Calculated properties

Q: What does PBE give for CrSi2-type TaGe2 (ε_[0001] = +1%, uniaxial)?
A: The D(E) averaged from about 0.2 eV below to about 0.2 eV above EF is 0.376 states/eV per atom, the E(ε) − E(0) is 1.901 meV per atom and the uniaxial stress (tension positive) is 3.517 GPa.

Q: What does PBE give for CaBe2Ge2-type LaIr2Si2 (ε_[001] = -1%, uniaxial) (remark: doubtful)?
A: The D(E) averaged from about 0.2 eV below to about 0.2 eV above EF is 0.591 states/eV per atom.

Q: What does PBE give for W2Mo (Fmmm) (ε_[100] = +3%, uniaxial)?
A: The D(E) averaged from about 0.2 eV below to about 0.2 eV above EF is 0.537 states/eV per atom, the E(ε) − E(0) is 15.85 meV per atom and the uniaxial stress (tension positive) is 10.39 GPa.

Q: What does optB88-vdW give for 1T-TaSe2 (under biaxial strain of +2% in the (0001) plane)?
A: The D(E) averaged from about 0.2 eV below to about 0.2 eV above EF is 0.665 states/eV per atom, the average Fermi velocity is 4.172 10⁵ m/s, the E(ε) − E(0) is 8.727 meV per atom and the mean in-plane normal stress in the tension-positive convention is 2.788 GPa.